First-principles data

DD-PBE0 on HSE06 geometries predicts that a complex of a Ti atom occupying a Zr lattice site and a Ge atom occupying a Zr lattice site in monoclinic zirconia (P21/c, monoclinic) (charge +1, spin 1/2, about C1 symmetry, nucleus: Ti with 7 O at 1.84 to 2.44 Å, part of the defect, 2.02 Å from the atom with the most spin) (remark: transition-metal guests' couplings missed their lab check; a lower, rearranged state exists) has a ⁴⁷Ti Fermi contact term a_iso of 4.02 MHz and an A_dip(⁴⁷Ti) (A∥ = A_iso + 2A_dip) of -0.30 MHz. harmonic transition-state theory on r2SCAN+rVV10//rev-vdW-DF2 gives the dissociation of SiI2* into SiI* and I* on the Si-terminated NbSi2(10-12) surface precovered with 15.6 Si atoms/nm² (supercell area of 1.53 nm²) (remark: the same calculation in rev-vdW-DF2 missed its lab check on clean surfaces' barriers; the surface itself rearranges; the layer rearranges into a lower form than its reference; an adsorbed state may be short-lived; the layer has a lower arrangement that the search missed; the layer is metastable) a lg(k_fwd/s⁻¹) at 200 °C of 11.6, a lg(k_fwd/s⁻¹) at 300 °C of 11.8, a lg(k_fwd/s⁻¹) at 400 °C of 12.0 and a lg(k_rev/s⁻¹) at 300 °C, site-normalised, unit coverages of 6.6. optB88-vdW//rev-vdW-DF2 gives the reaction Ir(CH2CHCHCH2)(Cp)* → Ir(cyclo[CCHCHCHCH])(CH2CHCHCH2)* + H* on Ir(211) (remark: the same calculation in rev-vdW-DF2 missed its lab check) a forward activation barrier from the adsorbed reactant of 0.35 eV and a transition-state energy referenced to the vapor-phase reactant of -3.95 eV. rev-vdW-DF2 gives the reaction HN(CH3)2* → N(CH3)2* + H* on Al-terminated γ-TiAl(110) precovered with 8.8 C per nm² (supercell area of 1.37 nm²) (remark: this method missed its lab check on clean surfaces' barriers; the surface itself rearranges; the layer rearranges into a lower form than its reference; an adsorbed state may be short-lived; the layer has a lower arrangement that the search missed; counts from the reactant's rearranged layer; may include a further rebuilding of the surface; the layer is metastable) a reverse activation barrier from the separately adsorbed products of 1.34 eV. transition-state theory on RPBE with r2SCAN+rVV10's prefactor predicts that a single Hf adatom at a close-packed step of W(110) (remark: the same calculation in r2SCAN+rVV10 missed its lab check on barriers) has a single-path hop rate of a step-attached adatom along the step foot at 25 °C of 83 s⁻¹, a single-path hop rate of a step-attached adatom along the step foot at 100 °C of 9900 s⁻¹, a single-path hop rate of a step-attached adatom along the step foot at 250 °C of 2.3e+06 s⁻¹ and a single-path hop rate of a step-attached adatom along the step foot at 400 °C of 4.8e+07 s⁻¹. hybrid DFT (HSE06) predicts that a complex of a Cl atom occupying an O lattice site and a C atom occupying an O lattice site in corundum (alumina) (charge 0, spin 1/2, about C1 symmetry, nucleus: Al with 5 O at 1.78 to 2.03 Å and 1 Cl at 2.28 Å, 4.86 Å from the atom with the most spin) (remark: the sign means little, as η is near 1) has a ²⁷Al quadrupolar coupling constant of 5.03 MHz and an electric field gradient asymmetry parameter of 0.92. LAK on r2SCAN geometries gives an In atom (bonded to 4 O and 1 H; to 5 O without the defect; 1.95 Å from the defect) at an O vacancy holding one H (charge +1; as H on metal; the missing O was bonded to 1 In and 2 Ga; nearest metals Ga at 1.7 Å, In at 2.2 Å, Ga at 2.4 Å, In at 3.2 Å and Ga at 3.6 Å) in amorphous indium gallium oxide with an atomic In:Ga ratio of 1:2 (remark: such values missed their lab check, which had only other elements; a learned potential made the glass) a ¹¹⁵In quadrupolar coupling constant C_Q of -93 MHz. harmonic transition-state theory on RPBE//rev-vdW-DF2 predicts that the dissociation of adsorbed Mo(PF3)2 into adsorbed Mo(PF3) and PF3 on the Si-terminated Mo5Si3(110) surface (remark: an earlier saddle may be higher) has a lg(k_fwd/s⁻¹) at 200 °C of -6.8, a lg(k_fwd/s⁻¹) at 300 °C of -3.4 and a lg(k_fwd/s⁻¹) at 400 °C of -1.0. PW6B95-D3(BJ)//ωB97X-D3(BJ) predicts that the product complex of the gas-phase abstraction Ru(C6H6)(chd) + O → Ru(cyclo[CH2CHCHCHCHCH])(C6H6) + OH (triplet; chd: 1,3-cyclohexadiene) (remark: not checked against measurements) has a relative enthalpy at 298 K (vs. separated reactants) of -256.2 kJ/mol. PBEsol ΔSCF on r2SCAN+rVV10 geometries gives a Br atom (bonded to Hf of the surface; accepting 3 H bonds from O) of reacted HBr (split into Br (on Hf) and H (on O)) on hydroxylated monoclinic HfO2(001) surface (7.6 bridging OH/nm²) (θ = 0.95 nm⁻²) (remark: not checked against measurements; other products may be lower) a Br 3d5/2 XPS chemical shift referenced to the Br atom bonded to H in the free HBr molecule of -3.79 eV. r2SCAN on r2SCAN+rVV10 geometries predicts that an N atom (in C8H26HfN4; bonded to 2 C and Hf; one of 2 alike) of reacted Hf(NMe2)4 (turned into C8H26HfN4 (with H2 from the slab, on O)) on amorphous Ta2O5 with 4.7 OH per nm² (coverage 0.79 per nm²) (remark: one small patch, and a learned potential made the glass; the surface is metastable, as it has a lower form; other products may be lower) has a net Bader charge of the nitrogen atom in the ground state of -1.30 e, a Bader charge of N with the core hole (hole charge included) of -1.21 e and a gain in QTAIM electron population of the adsorbate due to the core hole (exaggerates the charge transfer) of 0.12. r2SCAN on HSE06 geometries gives a complex of a Zn atom occupying a Ga lattice site and a Fe atom occupying a Ga lattice site in monoclinic gallium oxide (charge +1, spin 3/2, on the Ga site with 4 O at a mean 1.84 Å and the Ga site with 6 O at a mean 2.00 Å, about C1 symmetry, nucleus: O with 1 Fe at 1.72 Å, 1 Zn at 2.07 Å and 1 Ga at 2.10 Å, 1.72 Å from the atom with the most spin) (remark: the ground state is unsure) a ¹⁷O quadrupole coupling constant of -5.07 MHz and a spin density integrated over the atom's Voronoi cell of 0.297 electrons. DFT (r2SCAN) predicts that Ta grain-boundary diffusion in fcc Rh along the Σ5 (210)[001] symmetric tilt boundary (remark: this method missed its lab check) has a ΔE_sub of Ta relative to the most stable Ta state there of 0.00 eV, an excess energy of the Ta_Rh–V_Rh defect complex over the most favorable Ta state there of 1.02 eV and a relative energy of the Ta interstitial or interstitialcy, referenced to the most stable Ta state there of 1.09 eV. hybrid DFT (HSE06) gives a Ge atom occupying an As lattice site in InAl3As4 (P-43m, cubic) (ordered compound, μi set to the pure elements) (remark: not checked against measurements) a defect formation energy E^f for a mid-gap Fermi level of 1.49 eV, a ground-state defect charge for EF − EV = Eg/2 of -1 e, a ΔEf(q = 0) with the Fermi energy at the VBM of 2.14 eV and a ΔEf(q = -1) with the Fermi energy at the VBM of 2.56 eV. DFT (r2SCAN) gives an interstitial N atom in HZO (Pc, monoclinic) (μ_tot(q = +5) = 0 μB, μ_tot(q = +4) = 1 μB, q = +5 in a metastable atomic configuration) (remark: one charge is never the lowest (negative U); an unsure charge correction; other motions may carry the capture; one charge would lose its carrier to a band; a lower structure may be missing; from an extrapolated curve; such barriers missed their lab check, and real ones can be far lower) an Eb (Marcus), electron capture, q = +5 of 2.24 eV. LC-ωPBE-D3(BJ)/SMD//B3LYP-D4 with no outer waters predicts that the aqueous conversion of [VO(HPO4)(H2O)4] (distorted octahedral, doublet, ligand bound by 1 phosphoryl O, protonated at phosphoryl O) to [VO(HPO4)(H2O)2] (square pyramidal, doublet, ligand bound by 2 phosphoryl O, protonated at phosphoryl O) (balanced by liquid water; ligand, in any protonation state: phosphate) (remark: not checked against measurements) has a change in standard Gibbs free energy at 25 °C of -12.4 kJ/mol. rev-vdW-DF2 on r2SCAN+rVV10 geometries gives the reaction In-O + HCl → In-Cl + H-O of one molecule with one In-O bond in In2O3 glass (one reaction site selected for a low transition state, bond length 2.21 Å, 5 O on the attacked In, 4 In on the leaving O, angles to that bond at O of 91°, 97° and 155°) (remark: the same calculation in r2SCAN+rVV10 missed its lab check on reaction energies; a learned potential made the glass; other bonds change too; the search is unsure in glasses with a metal; the molecule falls apart with no barrier; includes a lasting rearrangement of the glass) a ΔrE relative to the infinitely separated molecule and glass, negative if exoergic of 0.40 eV. r2SCAN-D4/SMD//B3LYP-D4 gives the aqueous cleavage of the Zr-O bond of Zr(OH)3-OSi(OH)3 (a cluster model of a silicate of Zr) by H3PO4 (3 further explicit waters, etchant at 1 mol/L, a path on which the metal first binds the new group) (remark: this method missed its lab check; includes the metal's uptake of water; the metal may hold too few waters; forms with a further bridge, which can be much lower, were left out) a free energy of the product complex with respect to the isolated reactants at 25 °C of -65.5 kJ/mol. HSE06 on r2SCAN+rVV10 geometries predicts that a (001)-stacked superlattice of perovskite-structured BaTiO3 and BaSnO3 (2/2 cation-layer stacking, stress-free) (remark: not checked against measurements) has a total energy relative to the perovskite end members (0.5 BaTiO3 + 0.5 BaSnO3) of 6.0 meV per formula unit. HSE06 on r2SCAN+rVV10 geometries gives polar orthorhombic (Pca21) ZrO2 with Be on 3.12% of the cation sites and compensating vacancies on 1.56% of the O sites (clamped to the polar phase's (001) plane at +2% biaxial strain, in its own lowest orientation, one quasi-random Zr31BeO63 cell) (remark: not checked against measurements) an energy of the highest filled state with respect to the polar Pca2_1 film's, with the anions as the alignment reference of -0.08 eV and an E_CBM − E_CBM(polar Pca21 film), aligned at the anions of -0.07 eV. HISS predicts that a substitutional Mg impurity in cubic diamond (carbon) (total spin moment of 3 μB in the +1 charge state and 2 μB in the 0 charge state) (remark: such values missed their lab check) has a photon energy of vertical emission on electron capture at charge +1, if radiative of 4.21 eV, a Franck-Condon photoionization energy for electron release from charge 0 of 4.62 eV, a vertical emission energy for radiative hole capture at charge state 0 of 1.40 eV and a vertical hole photoionization energy of the defect in charge state +1 of 1.80 eV. DFT (r2SCAN) gives an O atom (bonded to 4 Zn; 2.90 Å from the defect) at interstitial H (charge -1; as a hydroxyl; nearest metals Ga at 2.4 Å, Zn at 2.4 Å, Zn at 2.8 Å, Zn at 3.0 Å and Zn at 3.1 Å) in amorphous Ga-Zn oxide (Ga:Zn = 1:5) (remark: such values missed their lab check; a learned potential made the glass; metals trap two of the electrons, and in HSE06 such forms are almost never as stable as charge +1; includes a lasting rearrangement of the glass) an electric quadrupole coupling constant C_Q of the O-17 nucleus of 2.59 MHz and a quadrupolar asymmetry parameter ηQ of 0.70. TASK on r2SCAN+rVV10 geometries gives the short-circuited TiN(111)/wz-Al0.67Sc0.33N(0001)/TiN(111) heterostructure with each electrode terminated by its Ti plane (8 cation planes thick, ordered alloy with zigzag chains of the rarer cation, rock-salt TiN strained to fit the film, single domain, with 1/3 F added for each outermost cation at its top interface, polarized toward the top interface) (remark: not checked against measurements; the electrode is strained by up to 5.6%) a shift in the top-electrode electron injection barrier, referenced to the stoichiometric interface of -0.51 eV. DFT (r2SCAN) gives a Zn atom (bonded to 4 O; 3.38 Å from the defect) at an O vacancy holding one H (charge +1; as H on metal; the missing O was bonded to 1 Ga and 2 Zn; nearest metals Ga at 1.9 Å, Zn at 1.9 Å, Zn at 2.5 Å, Ga at 3.3 Å and Zn at 3.4 Å) in amorphous In-Ga-Zn-O (In:Ga:Zn = 1:1:2) (remark: not checked against measurements; a learned potential made the glass; without the cell's charged background, about 0.2 eV higher per unit of positive charge; with the core hole its sign may differ) a ΔEB(Zn 1s, initial state) with respect to the pristine-film Zn average of 0.03 eV and an initial-state Zn 1s core-level binding energy shift relative to the same atom in the defect-free structure of 0.07 eV. RPBE//rev-vdW-DF2 gives the reaction 2 NiCp2(g) + 3/2 [AlCl3]2(g) + 13/2 H2(g) → Ni2Al3(s) + 4 CpH(g) + 9 HCl(g) (remark: this method missed its lab check, putting depositions too far uphill) an electronic contribution to the reaction energy of 5.16 eV, a Gibbs reaction energy at 200 °C, all gases at 1 bar each of 3.07 eV, a Gibbs reaction energy at 300 °C, all gases at 1 bar each of 2.59 eV and a Gibbs reaction energy at 400 °C, all gases at 1 bar each of 2.13 eV. RPBE//rev-vdW-DF2 gives the reaction TiBr4* + SiH3* → TiBr3* + SiH3Br* on TiSi2(131) (C54) with a mixed Si/Ti termination (axis convention a < b < c) (remark: this method puts whole depositions too far uphill) a ΔE_rxn (species adsorbed separately) of -0.09 eV. LC-ωPBE-D3(BJ)/SMD//B3LYP-D4 gives scission of the Ge–O linkage in Ge(GeH3)2(OH)–OGeH3 (cluster representing the native oxide on Ge) by HF in water (3 additional explicit water molecules, 1 M etchant, associative mechanism) (remark: this method missed its lab check) a ΔG(separated reactants → reactant complex) at 25 °C of 12.0 kJ/mol, a Gibbs free energy of the first transition state (Ge-F bond formation and H transfer) relative to the separated reactants at 25 °C of 51.9 kJ/mol, a G_rel of the intermediate (adduct, 25 °C, separated reactants as reference) of 20.7 kJ/mol, a ΔG_TS2 relative to the free reactants (Ge-O breaking, T = 25 °C) of 19.9 kJ/mol and a free energy of the product complex with respect to the isolated reactants at 25 °C of 8.2 kJ/mol. G0W0@ωB97X-D3(BJ)//ωB97X-D3(BJ) predicts that gaseous thd (name: the neutral radical of the 2,2,6,6-tetramethyl-3,5-heptanedionato ligand) (remark: not checked against measurements) has a negative of the energy of occupied level 19 relative to vacuum, counted from the highest, degenerate levels grouped of 15.6 eV, a negative of the energy of occupied level 20 relative to vacuum, counted from the highest, degenerate levels grouped of 16.3 eV, a negative of the energy of occupied level 21 relative to vacuum, counted from the highest, degenerate levels grouped of 16.7 eV, a negative of the energy of occupied level 22 relative to vacuum, counted from the highest, degenerate levels grouped of 17.1 eV, a negative of the energy of occupied level 23 relative to vacuum, counted from the highest, degenerate levels grouped of 18.1 eV and a negative of the energy of occupied level 24 relative to vacuum, counted from the highest, degenerate levels grouped of 19.8 eV. PBEsol on HSE06 geometries predicts that a complex of a P atom occupying a Si lattice site and a Cl atom occupying a C lattice site in 4H-silicon carbide (P63mc, hexagonal) (4H polytype, charge +1, spin 1/2, on the hexagonal site of C and the hexagonal site of Si, about Cs symmetry, nucleus: Cl with 3 Si at 2.20 to 2.46 Å, part of the defect, 2.46 Å from the atom with the most spin) (remark: the isotropic part lacks core polarization; in a test radical the isotropic part was over 25% off the all-electron value) has an isotropic hyperfine parameter A_iso of chlorine-35 of 77.1 MHz and an anisotropic HFCC b for ³⁵Cl (A∥ = a_iso + 2b) of 2.21 MHz. r2SCAN-D4/SMD//B3LYP-D4 predicts that the aqueous cleavage of the Hf-O bond of Hf(OH)3-OHf(OH)3 (a cluster model of HfO2) by HF2⁻ (3 further explicit waters, etchant at 1 mol/L, a path on which the metal first binds the new group) (remark: this method missed its lab check; the metal has fewer neighbors than in many solids, so may react far more easily than its film; the metal may hold too few waters; ωB97M-V's barriers on metals are below measured ones; forms with a further bridge, which can be much lower, were left out) has a largest free energy barrier at 25 °C measured from the reactants or any preceding minimum of 56.6 kJ/mol and a common logarithm of the transition-state theory (TST) rate per bond per second in 1 molar etchant at 25 °C of 2.9. RPBE gives a single Pt adatom at a close-packed step of Nb(110) (remark: the slab's magnetism may be an artefact) an E(step foot) − E(terrace) of -0.390 eV. rev-vdW-DF2 predicts that an ordered monolayer of the carboxylic acid C19H38O2 (R-COOH → RCOO* + ½ H2, R = octadecyl) on pristine (0001) facet of Co (remark: not checked against measurements; a small difference, which magnifies errors) has a ΔE_rxn per additional molecule for a coverage change from 3.81 to 4.76 nm⁻² (exothermic if negative) of -2.5 eV and a ΔE_rxn per additional molecule for a coverage change from 4.76 to 5.44 nm⁻² (exothermic if negative) of -2.4 eV.